crystal, theory, remark, 0 K thermochemical limit for the reaction [eV]
gas-phase dissociative ionization e⁻ + GaMe3(PMe3) → GaMe2(PMe3)⁺ + CH3 + 2 e⁻, ωB97M-V//ωB97X-D3(BJ), not checked against measurements, 7.88